Calculated properties

| Compound | Symmetry | Case | Method | Remark | Total magnetic moment per atom [μB/atom] |
|---|---|---|---|---|---|
| CoSc | Pm3̄m | - | HSE06 hybrid DFT | - | 0.00 |
| Nb5Cr4Fe | P4/mmm | (101) surface, 9.0 Å film | r2SCAN meta-GGA | - | 0.70 |
| GaTiO₃ | R3c | - | HSE06 hybrid DFT | - | 0.20 |
| FeCo2 | P-3m1 | (10-10) surface, 10.2 Å film | HSE06 hybrid DFT | - | 2.35 |
| MoCs₂OCl₅(100) | I4mm | t_film = 10.7 Å | GGA-PBEsol | - | 0.11 |
| MnCa₂O₄ | - | thin (010)-oriented layer, slab thickness of about 14 Å, indexed in the ordered cell, Ca atoms nearest the surface replaced with Mg | GGA-PBEsol | - | 0.43 |
| Nb2Co3Sn | P63/mmc | (10-10) surface, 4.3 Å film | GGA-PBEsol | - | 0.20 |
| Ni₂Co₆Fe | - | thin (001)-oriented layer, ≈10-Å-thick layer, indices in the ordered crystal's lattice basis | HSE06 hybrid DFT | - | 1.83 |
| Ti4Ir2Co | R-3m | (10-11) surface, 10.9 Å film | r²SCAN+rVV10 | doubtful: the run may have ended in a false, metastable or unconverged electronic or spin state | 0.24 |
| NiRuMo | - | thin (010)-oriented layer, slab thickness of about 8 Å, indexed in the ordered cell, Ni atoms nearest the surface replaced with Co | DFT-LDA | - | 0.22 |
| GaMn₃(101̄0) | P6₃/mmc | t_film = 13.2 Å | HSE06 hybrid DFT | not the ground state; doubtful: the cells may be in different spin or electronic states, so their differences needn't come from the stated change | 2.65 |
| PbFe₂Sr₃O₉ | P3̄m1 | - | LAK | - | 0.53 |
| Ni₃AgCu₂O₆ | C2/m | - | GGA-PBEsol | doubtful: it relaxed to a cell whose proportions differ from the given one's by over 8% | 0.23 |
| Ga₄Ti₂Tb(101) | I4/mmm | t_film = 8.4 Å | r2SCAN meta-GGA | doubtful: the cell isn't fully relaxed | 1.21 |
| NiPd₃Co₃(112̄0) | R3m | t_film = 6.5 Å | r2SCAN meta-GGA | - | 1.12 |
| MnCd₄S₄Se(100) | I4̄ | t_film = 13.8 Å | GGA-PBEsol | - | 0.50 |
| Ru₃CuAg₄Co₄ | Cm | - | HSE06 hybrid DFT | - | 1.14 |
| Fe4PtNi3 | R3m | (11-20) surface, 6.4 Å film | GGA-PBEsol | doubtful: the cells may differ in a second way, such as a distortion that only some of them made, so their differences needn't come from the stated change | 1.68 |
| Au₄Fe | - | thin (101)-oriented layer, parent-cubic {551} orientation, thickness of about 8 Å, with replacement of the outermost gold by copper | HSE06 hybrid DFT | - | 0.68 |
| MgMnGe | P4/nmm | - | GGA-PBEsol | - | 0.64 |
| Co₄Ir₃(112̄0) | R3m | t_film = 6.6 Å | r2SCAN meta-GGA | - | 1.29 |
| AlFe₅V₄(110) | P4/mmm | t_film = 8.0 Å | r2SCAN meta-GGA | doubtful | 0.39 |
| SnMn(101̄1) | P6/mmm | t_film = 10.6 Å | r2SCAN meta-GGA | - | 1.63 |
| ZnCoY₂ | P4/mmm | - | HSEsol | - | 0.18 |